formula & symmetry & system & method & nearest O–Mo separation [Å] \\
\hline
Mo & Im-3m & Cl-O pair (Cl on Mo's site and interstitial O), 108-site supercell, 4.08 Å apart, sharing 1 host neighbour, O beside 5 Mo & r²SCAN & 1.95 \\